AuAlCl2Br2 (Cm) | PBE+D3(BJ) | ⟨d⟩ from the Au site to its 5 NNs: 2.944 angstrom
InAuSb2 (C2/m) | DFT-PBE | ⟨d⟩ from the Au site to its 5 NNs: 2.953 angstrom